Simulation summary

- GaPO3S [P1, no. 1]: DFT-r2SCAN B0 29 GPa
- NiPd4 [R-3m, no. 166]: DFT-r2SCAN B0 183 GPa
- C2H6Ag2N12 [C2/c, no. 15]: r2SCAN+rVV10 B0 27 GPa
- YPtAl6 [P4/mmm, no. 123]: DFT-r2SCAN B0 99 GPa
- Cs3Rb2TlCl6 [C2/m]: r2SCAN+rVV10 B0 18 GPa
- Ag2Pd(NO2)4 [P2_1/c, no. 14]: DFT-r2SCAN B0 24 GPa
- NdOCl [P4/nmm]: DFT-r2SCAN B0 84 GPa
- NaGe3P3 [Pmc21]: DFT-r2SCAN B0 33 GPa